Within r²SCAN with semicore states, a Zn atom (bonded to 5 O at 1.95 to 2.22 Å) in non-crystalline In–Ga–Zn oxide with [In]:[Ga]:[Zn] = 1:1:4 (defect-free, quenched sample 2) (remark: such values missed their lab check; a learned potential made the glass) is found to have a quadrupole coupling C_Q of ⁶⁷Zn of -11.3 MHz.
Within HSE06-D3(BJ)//r²SCAN+rVV10, the reaction SnH3* + H* → SnH2* + H2(g) (elimination from an adsorbed fragment; the group's H leaves with the other site's H) at neighbouring atoms of two dimers in one row (Ge-SnH3 and Ge-H) on H-terminated Si(001)-(2×1) except at the reaction site (2.36 nm² cell) (remark: not checked against measurements; a spin crossing wasn't calculated; its electronic state is in doubt; the path's product lies well above the lowest) is found to have a reverse barrier (from the adsorbed products) of 0.09 eV.
the gas-phase reaction GeH3(CF3) → GeH2(CF3) + H was studied in CCSD(T)//PBE0-D3(BJ), where its bond dissociation enthalpy at 298 K equals 361.4 kJ/mol.
The point defect Tiᵢ in B-Ta₂O₅ (space group C2/c) was studied in HSE06 (remark: a lower state may be missing; this method missed its lab check on levels), where its emission width at 300 K (hole capture at charge +3) equals 0.75 eV.